DFT results

Within r2SCAN+rVV10, the ligand transfer F* + SiHCl(CH3)2 → Cl* + SiHF(CH3)2, which hands Cl to a top In atom (originally bonded to 6 F) on InF₃(011̄2) facet (A = 1.17 nm² per surface cell) (remark: not checked against measurements) is found to have a most strongly bound state energy found, relative to the isolated reactants of -1.31 eV and a ΔE from the most strongly bound state found to the isolated products of 0.61 eV. The ligand transfer F* + AlCl(CH3)2 → Cl* + AlF(CH3)2, which hands Cl to a top Ga atom (originally bonded to 3 F and 2 O; already with 2 Cl in place of as many F) on fluorinated β-Ga2O3(010), with 11.6 F per nm² (1.37 nm² cell) was studied in rev-vdW-DF2//r2SCAN+rVV10 (remark: not checked against measurements; the surface is metastable, as it has a lower form), where its most strongly bound state energy found, relative to the isolated reactants equals -2.43 eV.